Computed values

Within DFT-r2SCAN, Sr2CuFeO6 (space group Fm-3m) is found to have a shear modulus of elasticity of 83 GPa and a Young's modulus E of 211 GPa.
Within r2SCAN+rVV10, Cd3Se2S (space group Cmc21) is found to have a shear modulus of elasticity of 15 GPa and a Young's modulus E of 40 GPa.
Within DFT-PBEsol, BaMn2O3 (space group Immm) is found to have a shear modulus of elasticity of 46 GPa and a Young's modulus E of 121 GPa.
Co2Al5 (space group P63/mmc) was studied in DFT-r2SCAN, where its shear modulus of elasticity equals 95 GPa and its Young's modulus E equals 231 GPa.